We ran PBE on La2Ni2Tl [Pbam] and found that its net moment is 0.00 μB/atom.
We ran PBE+U on AgCrS2 (silver chromium disulfide) [R3m] (+2% strain along the [0001] axis, no transverse cell relaxation) and found that its net moment is 0.75 μB/atom.
When Na3MnCPO7 [P21/m] (-1% uniaxial strain along [001]) is calculated with PBE+U, the net moment is 0.38 μB/atom.
We ran PBE on Sr2RuNbO6 [I4/m] (-2% uniaxial strain along [110]) and found that its net moment is 0.10 μB/atom.